formula  case  theory  remark  result
gaseous Co(NMe2)  name: (dimethylamido)cobalt  ωB97M-V//ωB97X-D3(BJ)  not checked against measurements; a ground state's spin is unsure; spin-contaminated  ionization energy (adiabatic) 6.74 eV; vertical electron affinity (VEA) 0.70 eV; electron affinity E(optimized neutral) − E(optimized anion) 0.90 eV
gaseous RuBr2(CO)2  name: dibromodicarbonylruthenium  B2GP-PLYP-D3(BJ)//ωB97X-D3(BJ)  not checked against measurements; a ground state's spin is unsure  ionization energy (adiabatic) 8.99 eV
gaseous HOCHCH2OH  -  ωB97M-V//ωB97X-D3(BJ)  not checked against measurements  ionization energy (adiabatic) 6.56 eV
gaseous allyl  name: allyl radical  ωB97M-V//ωB97X-D3(BJ)  -  ionization energy (adiabatic) 8.01 eV; electron affinity E(optimized neutral) − E(optimized anion) 0.49 eV
gaseous CF3CO  name: trifluoroacetyl radical  PBE0-D3(BJ)//ωB97X-D3(BJ)  -  ionization energy (adiabatic) 8.71 eV
gaseous TaCl5(PH3)  name: pentachloro(phosphine)tantalum  ωB97M-V//ωB97X-D3(BJ)  not checked against measurements; DFT may falsely share the charge between the ion's pieces  adiabatic ionization energy (cation is a weakly bound complex of fragments) 9.41 eV
gaseous CH2FI  name: fluoroiodomethane  r2SCAN-D4//ωB97X-D3(BJ)  -  ionization energy (adiabatic) 9.59 eV
gaseous SI2  name: sulfur diiodide  CCSD(T)//ωB97X-D3(BJ)  -  ionization energy (adiabatic) 8.71 eV
gaseous CH2I2  name: diiodomethane  ωB97M-V//ωB97X-D3(BJ)  not checked against measurements  adiabatic ionisation energy to the rearranged cation 9.10 eV; vertical electron affinity (VEA) 0.07 eV; adiabatic electron affinity (anion is a weakly bound complex of fragments) 1.13 eV
gaseous InCl(NiPr2)  name: chloro(diisopropylamido)indium  ωB97M-V//ωB97X-D3(BJ)  not checked against measurements  ionization energy (adiabatic) 6.63 eV
gaseous InCl2(NHMe2)  name: dichloro(dimethylamine)indium  ωB97M-V//ωB97X-D3(BJ)  not checked against measurements  ionization energy (adiabatic) 6.75 eV
gaseous BFBr  name: bromofluoroboron  CCSD(T)//ωB97X-D3(BJ)  -  ionization energy (adiabatic) 7.68 eV
gaseous n-C3F7OCH3  name: heptafluoropropyl methyl ether  B2GP-PLYP-D3(BJ)//ωB97X-D3(BJ)  not checked against measurements  adiabatic ionization energy (cation is a weakly bound complex of fragments) 10.92 eV; adiabatic electron affinity (anion is a weakly bound complex of fragments) 0.84 eV; VDE of the anion (dissociated into weakly bound fragments) 5.54 eV
gaseous CrCl3  name: chromium trichloride  ωB97M-V//ωB97X-D3(BJ)  not checked against measurements; unsure, as CCSD(T) disagrees  ionization energy (adiabatic) 10.45 eV
gaseous MePO3H2  name: methylphosphonic acid  CCSD(T)//ωB97X-D3(BJ)  not checked against measurements  ionization energy (adiabatic) 10.29 eV
gaseous Ge2H4  name: digermene  ωB97M-V//ωB97X-D3(BJ)  not checked against measurements  ionization energy (adiabatic) 7.74 eV; vertical electron affinity (VEA) 0.62 eV; electron affinity E(optimized neutral) − E(optimized anion) 1.60 eV; anion vertical detachment energy 1.93 eV
gaseous ReO3H  name: hydridotrioxorhenium  B2GP-PLYP-D3(BJ)//ωB97X-D3(BJ)  not checked against measurements  adiabatic ionisation energy to the rearranged cation 9.97 eV; vertical electron affinity (VEA) 1.03 eV; electron affinity E(optimized neutral) − E(optimized anion) 1.47 eV; anion vertical detachment energy 1.67 eV
gaseous MoO2Cl(OEt)  name: chloro(ethoxo)dioxomolybdenum  PBE0-D3(BJ)//ωB97X-D3(BJ)  not checked against measurements; the ion is at best metastable  ionization energy (adiabatic) 10.28 eV
gaseous SiHBr2  name: dibromosilyl radical  PBE0-D3(BJ)//ωB97X-D3(BJ)  -  ionization energy (adiabatic) 7.72 eV
gaseous Sn(CH2SiMe3)Cl3  name: trichloro(trimethylsilylmethyl)tin  PBE0-D3(BJ)//ωB97X-D3(BJ)  not checked against measurements; the ion is at best metastable  ionization energy (adiabatic) 9.39 eV
gaseous CH3CF2  name: 1,1-difluoroethyl radical  ωB97M-V//ωB97X-D3(BJ)  -  ionization energy (adiabatic) 7.62 eV; electron affinity E(optimized neutral) − E(optimized anion) 0.76 eV
gaseous PH3  name: phosphine  CCSD(T)//ωB97X-D3(BJ)  not checked against measurements  ionization energy (adiabatic) 9.81 eV
gaseous SiClI2  name: chlorodiiodosilyl radical  CCSD(T)//ωB97X-D3(BJ)  -  ionization energy (adiabatic) 7.36 eV
gaseous MoCl5(NHMe2)  name: pentachloro(dimethylamine)molybdenum  B2GP-PLYP-D3(BJ)//ωB97X-D3(BJ)  not checked against measurements; a ground state's spin is unsure  ionization energy (adiabatic) 8.21 eV
gaseous HfCl2(NCO)  name: dichloro(isocyanato)hafnium  ωB97M-V//ωB97X-D3(BJ)  not checked against measurements  ionization energy (adiabatic) 7.55 eV
gaseous Fe(C2Me2)(CO)3  name: (2-butyne)tricarbonyliron  PBE0-D3(BJ)//ωB97X-D3(BJ)  not checked against measurements; a ground state's spin is unsure  ionization energy (adiabatic) 7.09 eV
gaseous CHClBr2  name: dibromochloromethane  ωB97M-V//ωB97X-D3(BJ)  not checked against measurements  adiabatic ionisation energy to the rearranged cation 10.15 eV; adiabatic electron affinity (anion is a weakly bound complex of fragments) 1.25 eV
gaseous CoCl2(AsH3)  name: (arsine)dichlorocobalt  CCSD(T)//ωB97X-D3(BJ)  not checked against measurements; a ground state's spin is unsure  ionization energy (adiabatic) 9.14 eV
gaseous Fe(CO)3(OH2)  name: aquatricarbonyliron  B2GP-PLYP-D3(BJ)//ωB97X-D3(BJ)  not checked against measurements; spin-contaminated; a ground state's spin is unsure  ionization energy (adiabatic) 6.27 eV
gaseous CF2CFCCF2  -  ωB97M-V//ωB97X-D3(BJ)  not checked against measurements  ionization energy (adiabatic) 8.30 eV
gaseous BrCN  name: cyanogen bromide  r2SCAN-D4//ωB97X-D3(BJ)  -  ionization energy (adiabatic) 11.46 eV
gaseous c-C4H8  name: cyclobutane  r2SCAN-D4//ωB97X-D3(BJ)  -  ionization energy (adiabatic) 9.35 eV